Calculated properties

LDA gives epsilon-FeSi-type NiSi (+1% (001) biaxial strain) a calculated VBM–CBM gap of 0.00 eV. Experimentally, unstrained NiSi (Pnma) has a band gap of 0 eV (metallic, no gap).
PBE0@PBE gives Br2 Cd1 O2 Zr1 (P4mm) a calculated smallest direct gap of 3.781 eV.
r2SCAN+rVV10 predicts that Nb1 S1 Te3 W1 (P3m1) has a D_calc of 7.856 g/cc, a mean distance to the closest neighbouring atom of 2.665 Å, a lattice parameter a of 3.496 Å, a unit cell dimension c of 13.81 Å and an avg. NN distance at the W site (6 neighbors) of 2.602 Å.
GGA-PBE predicts that Bi1 Pt2 (P4/nmm) (-1% (100) biaxial strain) has an electronic DOS in a window of about ±0.2 eV centered on the Fermi energy of 0.496 states/eV per atom, a ΔE vs. the undeformed cell of 0.579 meV atom⁻¹ and an average in-plane stress (tensile positive) of -0.465 GPa.
LDA gives Cl3 Ni3 P3 Te1 (R3) (under uniaxial strain of -1.6% in the [0001] direction) a volume per atom of 19.2 Å³ per atom.
LDA predicts that As1 Bi1 Li2 S6 Sn1 (P3) has an orientationally averaged effective hole mass (harmonic average) of 1.089 m₀.
MACE-MPA-0 (machine-learned potential) predicts that ordered PbS0.5Se0.5 (R-3m) has a volume per atom of 28.7 Å³ per atom.
GGA-PBE gives SrGeMoO6 (P312) (-2.25% biaxial strain in the (11-20) plane, other dimensions held) an electron effective mass of 0.82 m₀.